TiTe4 (P4/mcc)
functional: MACE-MPA-0 (machine-learned potential)
shear modulus (Hill average): 22.53 GPa
Young's modulus (Hill average): 55.09 GPa
elastic constant C11: 80.20 GPa
elastic constant C12: 27.29 GPa
elastic constant C13: 9.48 GPa
elastic constant C33: 55.38 GPa

Ag3MnF7 (Cm)
functional: PET-OMat-S (machine-learned potential)
shear modulus (Hill average): 9.12 GPa
Young's modulus (Hill average): 24.80 GPa
Poisson's ratio (Hill average): 0.359
longitudinal speed of sound in a polycrystal: 2.837 km/s
transverse speed of sound in a polycrystal: 1.329 km/s
elastic Debye temperature: 180.8 K

Ti3Mo (Fm-3m)
functional: PET-OMat-S (machine-learned potential)
shear modulus (Hill average): 2.43 GPa
Young's modulus (Hill average): 7.26 GPa
highest zone-centre vibration of the computed cell: 221.8 cm⁻¹
Poisson's ratio (Hill average): 0.490
longitudinal speed of sound in a polycrystal: 4.602 km/s
transverse speed of sound in a polycrystal: 0.634 km/s

TiAuTl (F-43m)
functional: HISS
shear modulus (Hill average): 37.70 GPa
Young's modulus (Hill average): 102.5 GPa
elastic constant C11: 154.7 GPa
elastic constant C12: 105.2 GPa
elastic constant C44: 50.03 GPa
Poisson's ratio (Hill average): 0.360

CsRbK4Br6 (C2/m)
functional: PET-MAD-S 1.6 (machine-learned potential)
shear modulus (Hill average): 7.97 GPa
Young's modulus (Hill average): 19.97 GPa
highest zone-centre vibration of the computed cell: 145.7 cm⁻¹
energy of mixing from CsK2Br3 and RbK2Br3 in the P-3m1 structure: 1.605 meV/atom
Poisson's ratio (Hill average): 0.253
longitudinal speed of sound in a polycrystal: 2.819 km/s

SrTaNO2 (I4cm)
functional: MACE-MPA-0+D3(BJ) (machine-learned potential)
shear modulus (Hill average): 104.5 GPa
Young's modulus (Hill average): 259.2 GPa
elastic constant C11: 286.8 GPa
elastic constant C12: 106.2 GPa
elastic constant C13: 97.30 GPa
elastic constant C33: 322.0 GPa

Ti2AgAl3 (P3m1)
functional: PET-OMat-S (machine-learned potential)
shear modulus (Hill average): 32.00 GPa
Young's modulus (Hill average): 86.00 GPa
elastic constant C11: 132.7 GPa
elastic constant C12: 77.87 GPa
elastic constant C13: 51.07 GPa
elastic constant C33: 204.9 GPa

Pb2TiSnO6 (P4/mmm)
functional: SevenNet-l3i5+D3(BJ) (machine-learned potential)
shear modulus (Hill average): 85.25 GPa
Young's modulus (Hill average): 217.8 GPa
elastic constant C11: 281.0 GPa
elastic constant C12: 113.4 GPa
elastic constant C13: 100.7 GPa
elastic constant C33: 276.2 GPa

PtTeSeS3 (P-1)
functional: r2SCAN+rVV10
shear modulus (Hill average): 18.58 GPa
Young's modulus (Hill average): 47.63 GPa
energy of mixing from PtTeSe4 and PtTeS4 in the C2/m structure: -1.268 meV/atom
Poisson's ratio (Hill average): 0.282

Hg4Pd5 (I4/mmm)
functional: MACE-MPA-0 (machine-learned potential)
shear modulus (Hill average): 27.71 GPa
Young's modulus (Hill average): 75.75 GPa
elastic constant C11: 126.4 GPa
elastic constant C12: 71.16 GPa
elastic constant C13: 81.03 GPa
elastic constant C33: 136.0 GPa

VFe2C (Pna21)
functional: SevenNet-0 (machine-learned potential)
shear modulus (Hill average): 65.23 GPa
Young's modulus (Hill average): 175.7 GPa
highest zone-centre vibration of the computed cell: 541.1 cm⁻¹
energy of mixing from V3C and Fe3C in the Pnma structure: -57.78 meV/atom
Poisson's ratio (Hill average): 0.346
longitudinal speed of sound in a polycrystal: 6.179 km/s

KFeCl3 (C2/m)
functional: SevenNet-0 (machine-learned potential)
shear modulus (Hill average): 4.45 GPa
Young's modulus (Hill average): 11.75 GPa
Poisson's ratio (Hill average): 0.320
longitudinal speed of sound in a polycrystal: 2.686 km/s
transverse speed of sound in a polycrystal: 1.382 km/s
elastic Debye temperature: 150.5 K

K2Al2Se3S (P1)
functional: PET-OMat-S (machine-learned potential)
shear modulus (Hill average): 7.52 GPa
Young's modulus (Hill average): 19.11 GPa
highest zone-centre vibration of the computed cell: 461.0 cm⁻¹
energy of mixing from KAlS2 and KAlSe2 in the C2/c structure: 1.383 meV/atom
Poisson's ratio (Hill average): 0.270
longitudinal speed of sound in a polycrystal: 2.967 km/s

CoAg2Cu3 (P-3m1)
functional: EAM (force field)
shear modulus (Hill average): 34.08 GPa
Young's modulus (Hill average): 93.49 GPa
elastic constant C11: 176.5 GPa
elastic constant C12: 94.99 GPa
elastic constant C13: 85.09 GPa
elastic constant C33: 210.5 GPa

SrCoNi2 (R-3m)
functional: MACE-MPA-0 (machine-learned potential)
shear modulus (Hill average): 35.51 GPa
Young's modulus (Hill average): 91.43 GPa
elastic constant C11: 182.2 GPa
elastic constant C12: 60.86 GPa
elastic constant C13: 15.71 GPa
elastic constant C33: 122.0 GPa

Ta4Pt4AlIn3 (P-43m)
functional: hybrid DFT (HSE06)
shear modulus (Hill average): 81.63 GPa
Young's modulus (Hill average): 213.0 GPa
energy of mixing from TaPtAl and TaPtIn in the F-43m structure: 2.371 meV/atom
Poisson's ratio (Hill average): 0.305
longitudinal speed of sound in a polycrystal: 4.676 km/s
transverse speed of sound in a polycrystal: 2.478 km/s

Y2Cu4Al3Ga (Amm2)
functional: PET-OMAD-S (machine-learned potential)
shear modulus (Hill average): 19.41 GPa
Young's modulus (Hill average): 54.19 GPa
highest zone-centre vibration of the computed cell: 356.8 cm⁻¹
Poisson's ratio (Hill average): 0.396
longitudinal speed of sound in a polycrystal: 4.438 km/s
transverse speed of sound in a polycrystal: 1.841 km/s

CuAg3Zn2Si2S8 (C2)
functional: PET-MAD-S 1.6+D3(BJ) (machine-learned potential)
shear modulus (Hill average): 19.15 GPa
Young's modulus (Hill average): 52.61 GPa
highest zone-centre vibration of the computed cell: 508.0 cm⁻¹
energy of mixing from Cu2ZnSiS4 and Ag2ZnSiS4 in the I-4 structure: 3.900 meV/atom
Poisson's ratio (Hill average): 0.373
longitudinal speed of sound in a polycrystal: 4.646 km/s

Ni10Au2In3Co (Pmmm)
functional: PET-OMat-S (machine-learned potential)
shear modulus (Hill average): 59.54 GPa
Young's modulus (Hill average): 158.3 GPa
highest zone-centre vibration of the computed cell: 267.4 cm⁻¹
energy of mixing from Ni5AuIn2 and Ni5AuCo2 in the I4/mmm structure: 23.41 meV/atom
Poisson's ratio (Hill average): 0.330
longitudinal speed of sound in a polycrystal: 4.679 km/s

HgAlGaSe2 (C2/m)
functional: PET-MAD-S 1.6 (machine-learned potential)
shear modulus (Hill average): 10.55 GPa
Young's modulus (Hill average): 26.45 GPa
highest zone-centre vibration of the computed cell: 395.8 cm⁻¹
energy of mixing from HgGa2Se2 and HgAl2Se2 in the C2/m structure: -13.81 meV/atom
Poisson's ratio (Hill average): 0.254
longitudinal speed of sound in a polycrystal: 2.418 km/s

MgSc5CuNi5 (Cm)
functional: PET-OMat-S (machine-learned potential)
shear modulus (Hill average): 40.35 GPa
Young's modulus (Hill average): 106.5 GPa
highest zone-centre vibration of the computed cell: 271.6 cm⁻¹
energy of mixing from MgSc5Cu6 and MgSc5Ni6 in the Immm structure: -2.630 meV/atom
Poisson's ratio (Hill average): 0.320
longitudinal speed of sound in a polycrystal: 5.364 km/s

Ag3Al2GaS6 (P31m)
functional: hybrid DFT (HSE06)
shear modulus (Hill average): 31.05 GPa
Young's modulus (Hill average): 82.41 GPa
energy of mixing from AgAlS2 and AgGaS2 in the P3m1 structure: 1.094 meV/atom
Poisson's ratio (Hill average): 0.327
longitudinal speed of sound in a polycrystal: 5.028 km/s
transverse speed of sound in a polycrystal: 2.550 km/s

RbAlS2 (C2)
functional: DFT (PBEsol)
shear modulus (Hill average): 6.38 GPa
Young's modulus (Hill average): 16.89 GPa
Poisson's ratio (Hill average): 0.323

ordered PdIn0.75Al0.25 (P4/mmm)
functional: SevenNet-0 (machine-learned potential)
shear modulus (Hill average): 19.03 GPa
Young's modulus (Hill average): 54.47 GPa
elastic constant C11: 139.0 GPa
elastic constant C12: 121.9 GPa
elastic constant C13: 130.1 GPa
elastic constant C33: 164.8 GPa

Mg2Ge2SbAs2P (C2)
functional: hybrid DFT (HSE06)
shear modulus (Hill average): 28.42 GPa
Young's modulus (Hill average): 73.43 GPa
energy of mixing from MgGeSbAs and MgGeAsP in the I212121 structure: 0.868 meV/atom
Poisson's ratio (Hill average): 0.292
longitudinal speed of sound in a polycrystal: 4.879 km/s
transverse speed of sound in a polycrystal: 2.646 km/s

Sc8As2Se5S (Immm)
functional: PET-OMAD-S (machine-learned potential)
shear modulus (Hill average): 47.87 GPa
Young's modulus (Hill average): 122.5 GPa
highest zone-centre vibration of the computed cell: 269.1 cm⁻¹
energy of mixing from Sc4AsSe3 and Sc4AsS3 in the Cmmm structure: 8.882 meV/atom
Poisson's ratio (Hill average): 0.280
longitudinal speed of sound in a polycrystal: 5.585 km/s

RuNi2Ga3 (P4/mmm)
functional: MACE-MPA-0 (machine-learned potential)
shear modulus (Hill average): 57.98 GPa
Young's modulus (Hill average): 155.7 GPa
elastic constant C11: 216.9 GPa
elastic constant C12: 140.8 GPa
elastic constant C13: 133.2 GPa
elastic constant C33: 237.0 GPa

BaInAlTe4 (P4/nbm)
functional: PET-MAD-S 1.6+D3(BJ) (machine-learned potential)
shear modulus (Hill average): 13.46 GPa
Young's modulus (Hill average): 33.95 GPa
elastic constant C11: 38.13 GPa
elastic constant C12: 15.35 GPa
elastic constant C13: 13.79 GPa
elastic constant C33: 52.96 GPa

HfNb2CN2 (I4mm)
functional: PET-OMat-S (machine-learned potential)
shear modulus (Hill average): 145.7 GPa
Young's modulus (Hill average): 370.0 GPa
elastic constant C11: 497.7 GPa
elastic constant C12: 246.4 GPa
elastic constant C13: 115.9 GPa
elastic constant C33: 477.5 GPa

LiCdInTe3 (P1)
functional: MACE-MPA-0 (machine-learned potential)
shear modulus (Hill average): 11.45 GPa
Young's modulus (Hill average): 30.14 GPa
Poisson's ratio (Hill average): 0.316
longitudinal speed of sound in a polycrystal: 2.933 km/s
transverse speed of sound in a polycrystal: 1.521 km/s
elastic Debye temperature: 155.7 K

antiperovskite Sr3NSb (Pm-3m)
functional: PET-MAD-S 1.6 (machine-learned potential)
shear modulus (Hill average): 38.14 GPa
Young's modulus (Hill average): 91.52 GPa
elastic constant C11: 104.8 GPa
elastic constant C12: 23.78 GPa
elastic constant C44: 36.62 GPa
Poisson's ratio (Hill average): 0.200

Sr2CaLaNi8 (R3m)
functional: SevenNet-0 (machine-learned potential)
shear modulus (Hill average): 23.85 GPa
Young's modulus (Hill average): 65.68 GPa
elastic constant C11: 126.1 GPa
elastic constant C12: 72.60 GPa
elastic constant C13: 67.68 GPa
elastic constant C33: 133.8 GPa